First-principles data

| Crystal | Space group | Theory | E_f [eV/atom] |
|---|---|---|---|
| barium strontium gallium germanide (BaSrGa2Ge2) | P63/mmc | r²SCAN | -0.64 |
| cesium thallium copper fluoride (Cs2TlCuF6) | I4/mmm | r²SCAN+U | -2.37 |
| MgNiP2O7 | P-1 | r²SCAN+U | -2.45 |
| Ti-Zn compound Ti5Zn3 | P4/mmm | r²SCAN | -0.20 |
| Ba5P2Sb | I4/mcm | r²SCAN+rVV10 | -1.24 |
| Rb2DyErSe4 | P2/m | r²SCAN+rVV10 | -2.04 |
| Sc3RuB7 | Cmcm | r²SCAN | -0.83 |
| FeH2LiO10P2V | P1 | r²SCAN+U | -2.18 |
| La-Ag-In-Ga compound La2Ag4InGa3 | P-4m2 | r²SCAN | -0.41 |
| Na2LiMnCl6 | P1 | r²SCAN+U | -1.72 |
| Mn4CuAl5 | P4/mmm | r²SCAN | -0.31 |
| Sc-Pd-Au compound Sc8PdAu2 | C2/m | r²SCAN | -0.53 |
| cadmium protactinium chloride (CdPaCl6) | R-3 | r²SCAN+rVV10 | -1.94 |
| sodium manganese oxide (Na3Mn2O6) | C2 | r²SCAN+U | -1.76 |
| Sc-Pd-Zn compound Sc3Pd2Zn7 | R-3m | r²SCAN | -0.46 |
| lead osmium fluoride (PbOsF7) | P-1 | r²SCAN+rVV10 | -2.27 |
| Li2HfTiPt2Ga2 | P-4m2 | r²SCAN | -0.88 |
| magnesium cobalt fluoride (Mg2CoF6) | R3 | r²SCAN+U | -3.27 |
| AtLi2O6Y | R-3 | r²SCAN | -1.76 |
| Ba-Ga-Al compound Ba4Ga4Al | P42/n | r²SCAN | -0.38 |
| Y-Rh-Ag compound Y3RhAg2 | P-3m1 | r²SCAN | -0.50 |
| barium lanthanum neptunium oxide (BaLaNpO6) | P-31c | r²SCAN | -3.14 |
| La-Pd-Cu-Ag compound La2Pd5Cu2Ag | P4/mbm | r²SCAN | -0.57 |
| Pt2CuAu6 | C2/m | r²SCAN | 0.01 |